| Compound | Space group | Functional | Result |
|---|---|---|---|
| Ba$_{4}$CuSb$_{3}$O$_{12}$ | Im-3m, No. 229 | r2SCAN | shortest Sb–O distance 1.93 angstrom; shortest Cu–O distance 2.20 angstrom; shortest Ba–O distance 2.92 angstrom |
| trigonal RbCrSnCl₆ | P312, #149 | r2SCAN+U+rVV10 | shortest Cr–Cl distance 2.37 angstrom; shortest Sn–Cl distance 2.83 angstrom; shortest Rb–Cl distance 3.23 angstrom |
| CsTl$_{2}$MnBr$_{6}$ | P2$_{1}$/c, No. 14 | r2SCAN+U+rVV10 | shortest Mn–Br distance 2.50 angstrom; shortest Tl–Br distance 3.10 angstrom; shortest Cs–Br distance 3.48 angstrom |
| C$_{12}$H$_{10}$Cl$_{2}$NNaO$_{5}$ | P-1, No. 2 | r2SCAN+rVV10 | shortest C–Cl distance 1.74 angstrom; shortest Na–O distance 2.28 angstrom |
| MnN$_{2}$F$_{4}$ | C2/m, No. 12 | r2SCAN+U+rVV10 | nearest-neighbour N–N distance 1.09 angstrom; shortest Mn–F distance 1.74 angstrom |
| CoNi$_{2}$Pd$_{6}$ | Fmmm, No. 69 | r2SCAN | shortest Ni–Pd distance 2.58 angstrom; shortest Co–Pd distance 2.59 angstrom |
| Sr$_{2}$AlGe$_{3}$ | Pnma, No. 62 | r2SCAN | nearest-neighbour Ge–Ge distance 2.49 angstrom; shortest Al–Ge distance 2.58 angstrom; shortest Sr–Ge distance 3.12 angstrom |
| Cs$_{2}$Sn$_{2}$O$_{3}$ | I2$_{1}$3, No. 199 | r2SCAN+rVV10 | shortest Sn–O distance 2.05 angstrom; shortest Cs–O distance 3.16 angstrom |